potassium trifluoromanganate (KMnF3) [P21/m, #11], (100) surface, 8.8 Å thick film | DFT-PBEsol (remark: not the ground state) | mean NN distance: 2.145 angstrom | film thickness (nucleus to nucleus): 7.875 angstrom | min. internuclear distance: 1.930 angstrom